First-principles data

When one CH4 molecule in glassy SiO₂ of low density is calculated with PBE0-D3(BJ) on r2SCAN+rVV10 geometries (remark: not checked against measurements; the glass is a bond-switching model), the E_sol (most stable site, vs. free gas, < 0 if bound, median of 5 cells) is -0.32 eV.
When a pair made of B at the Ga position and a vacancy on the Ga sublattice in gallium nitride (GaN) (charge -1, spin 1, about C1 symmetry, nucleus: Ga with 4 N at 1.93 to 1.99 Å, 1.99 Å from the atom with the most spin) is calculated with PBEsol on HSE06 geometries, the ⁶⁹Ga nuclear quadrupole coupling eQV_zz/h is 15.7 MHz and the spin-up minus spin-down electron count in the atom's Voronoi cell is -0.004 electrons.
We ran r2SCAN+rVV10 with HSE06 band edges on interstitial Si in 1T-HfS2 (P-3m1) (in the growth that favours it most, with chemical potentials relative to the elements of 0 eV for Si) (remark: a lower state may be missing; the guest may have taken a host atom's site; not converged with the cell's size; not checked against measurements) and found that its defect formation energy at the valence band maximum (q = +4) is -2.78 eV.
When pseudomorphic Ni on bare θ-TaN(0001), ending in Ta (3 monolayers) is calculated with r2SCAN+rVV10 (remark: the slab's magnetism may be an artefact), the vacuum level relative to the Fermi level is 4.42 eV, the minimum first-layer–substrate Ta distance is 2.59 Å, the Bader charge per atom in the first layer is -0.42 e, the absolute Hirshfeld spin moment per atom of the top layer is 1.02 μ_B and the d-band center (εd) of the topmost layer relative to EF is -1.76 eV.